Simulation summary

amorphous InGaZnO4, O atom (bonded to 1 In and 3 Zn; 3.00 Å from the defect) at interstitial H (charge -1; as a hydroxyl; nearest metals Ga at 2.7 Å, In at 2.8 Å, In at 2.8 Å, Zn at 2.9 Å and In at 2.9 Å) by DFT (r2SCAN) (remark: not checked against measurements; a learned potential made the glass; it may ionize in a larger cell; metals trap two of the electrons, and in HSE06 such forms are almost never as stable as charge +1; without the cell's charged background, about 0.2 eV higher per unit of positive charge; with the core hole its sign may differ) => initial-state O 1s binding-energy shift (relative to its element's mean in the defect-free film) -0.14 eV, initial-state O 1s binding-energy shift (relative to the same atom without the defect) -0.05 eV